compound	case	method	remark	result
amorphous SiO₂ surface bearing 4.1 OH groups per nm²	reaction [C11H19O2]* + HfCp(NMe2)3 → NMe2* + [C11H19O2]Hf(C5H5)(NMe2)2* (HfCp(NMe2)3 = (cyclopentadienyl)tris(dimethylamido)hafnium) at a full inhibitor layer of 2,2,6,6-tetramethyl-3,5-heptanedione (enol) (bound by Hthd + OH* → C11H19O2* + H2O; 1.4 per nm²), less one molecule per cell,, in-plane cell area 1.45 nm², pressure of the gas 10 Pa	transition-state theory on HSE06-D3(BJ)//r2SCAN+rVV10	not checked against measurements; an unconfirmed saddle; one patch of a glass that a learned potential made; other bonds change too; the slab has a lower form; with estimated vibrations	log10(r_net / s⁻¹) per site at 150 °C, competing reactions neglected -32.0; log10(r_net / s⁻¹) per site at 250 °C, competing reactions neglected -26.8; log10(r_net / s⁻¹) per site at 350 °C, competing reactions neglected -23.3
bare Ru(0001)	reaction Hf(MeCp)2Me(OMe) → Hf(MeCp)2(OMe)* + Me* (Hf(MeCp)2Me(OMe) = methoxo(methyl)bis(methylcyclopentadienyl)hafnium) at a full inhibitor layer of acetic acid (bound by AcOH → C2H3O2* + ½ H2; 7.6 per nm²), 1.57 nm² cell, gas at 10 Pa	transition-state theory on rev-vdW-DF2//r2SCAN+rVV10	not checked against measurements; a surface atom is drawn up, over an unknown barrier; from a constrained structure, not a true saddle; the final products' energy is unknown; with estimated vibrations	log10(r_net / s⁻¹) per site at 150 °C, competing reactions neglected -65.0; log10(r_net / s⁻¹) per site at 250 °C, competing reactions neglected -53.4; log10(r_net / s⁻¹) per site at 350 °C, competing reactions neglected -45.6
bare Cu(111)	reaction Ru(EtCp)2 → Ru(EtCp)* + EtCp* (Ru(EtCp)2 = bis(ethylcyclopentadienyl)ruthenium) at a full inhibitor layer of iodoethane (bound by EtI → C2H5* + I*; 2.7 per nm²), less one molecule per cell,, 1.48 nm² cell, gas at 10 Pa	transition-state theory on optB88-vdW//r2SCAN+rVV10	not checked against measurements; an unconfirmed saddle; the inhibitors move aside, over an unknown barrier; with estimated vibrations	log10(r_net / s⁻¹) per site at 150 °C, competing reactions neglected -13.6; log10(r_net / s⁻¹) per site at 250 °C, competing reactions neglected -11.9; log10(r_net / s⁻¹) per site at 350 °C, competing reactions neglected -12.0
amorphous WO₃ with an OH density of 4.1 nm⁻², as a model of native W oxide	reaction O-H* + Mo(NtBu)2(NMe2)2 → O-Mo(NtBu)2(NMe2)* + HNMe2 (Mo(NtBu)2(NMe2)2 = bis(tert-butylimido)bis(dimethylamido)molybdenum), in-plane cell area 1.46 nm², pressure of the gas 10 Pa	transition-state theory on optB88-vdW//r2SCAN+rVV10	r2SCAN+rVV10 missed its lab check on sticking probabilities; a structure isn't fully relaxed; an upper limit; no saddle was found; one patch of a glass that a learned potential made; other bonds change too; the product isn't quite the equation's	log10(r_net / s⁻¹) per site at 150 °C, competing reactions neglected 4.2; log10(r_net / s⁻¹) per site at 250 °C, competing reactions neglected 4.1; log10(r_net / s⁻¹) per site at 350 °C, competing reactions neglected 4.1; log10(r_net / s⁻¹) per site at 450 °C, competing reactions neglected 4.0
β-Si₃N₄(0001) with 6.0 OH/nm² and 6.0 NH/nm²	reaction Mo(MeCp)(CO)2(NO) → Mo(MeCp)(CO)(NO)* + CO (Mo(MeCp)(CO)2(NO) = dicarbonyl(methylcyclopentadienyl)(nitrosyl)molybdenum), in-plane cell area 1.50 nm², pressure of the gas 10 Pa	transition-state theory on r2SCAN+rVV10	this method missed its lab check on sticking probabilities; a lower path may exist; the slab has a lower form; with estimated vibrations	log10(r_net / s⁻¹) per site at 150 °C, competing reactions neglected -11.5; log10(r_net / s⁻¹) per site at 250 °C, competing reactions neglected -9.6; log10(r_net / s⁻¹) per site at 350 °C, competing reactions neglected -8.2; log10(r_net / s⁻¹) per site at 450 °C, competing reactions neglected -7.2
clean W(110)	reaction HfCp(OMe)3 → HfC8H12O3* + H* + H* (in which further bonds part too; HfCp(OMe)3 = (cyclopentadienyl)trimethoxohafnium), in-plane cell area 1.13 nm², pressure of the gas 10 Pa	transition-state theory on rev-vdW-DF2//r2SCAN+rVV10	this method missed its lab check on sticking probabilities; other bonds change too; with estimated vibrations	log10(r_net / s⁻¹) per site at 150 °C, competing reactions neglected 4.1; log10(r_net / s⁻¹) per site at 250 °C, competing reactions neglected 4.1; log10(r_net / s⁻¹) per site at 350 °C, competing reactions neglected 4.1; log10(r_net / s⁻¹) per site at 450 °C, competing reactions neglected 4.0
amorphous HfO₂ surface bearing 6.7 OH groups per nm²	reaction OH* + imidazole → N2C3H3* + H2O, in-plane cell area 1.19 nm², pressure of the gas 10 Pa	transition-state theory on HSE06-D3(BJ)//r2SCAN+rVV10	r2SCAN+rVV10 missed its lab check on sticking probabilities; an upper limit; one patch of a glass that a learned potential made; other bonds change too; the product can fall back, so it assumes a further step that takes 1 s; with estimated vibrations	log10(r_net / s⁻¹) per site at 150 °C, competing reactions neglected -6.2; log10(r_net / s⁻¹) per site at 250 °C, competing reactions neglected -1.9; log10(r_net / s⁻¹) per site at 350 °C, competing reactions neglected -0.3; log10(r_net / s⁻¹) per site at 450 °C, competing reactions neglected 0.3
clean Co(0001)	reaction MoCl5 → MoCl4* + Cl* at a full inhibitor layer of bis(dimethylamino)dimethylsilane (bound by SiMe2(NMe2)2 → SiC6H17N2* + ½ H2; 0.7 per nm²), in-plane cell area 1.47 nm², pressure of the gas 10 Pa	transition-state theory on optB88-vdW//r2SCAN+rVV10	not checked against measurements; its electronic state is in doubt; other bonds change too; with estimated vibrations	log10(r_net / s⁻¹) per site at 250 °C, competing reactions neglected 4.1; log10(r_net / s⁻¹) per site at 400 °C, competing reactions neglected 4.1; log10(r_net / s⁻¹) per site at 550 °C, competing reactions neglected 4.0